{"formula": "Hg2GeO4", "sg": "Fddd", "xc": "r2SCAN+rVV10", "NN Ge–O separation [Å]": 1.76, "NN Hg–O separation [Å]": 2.07}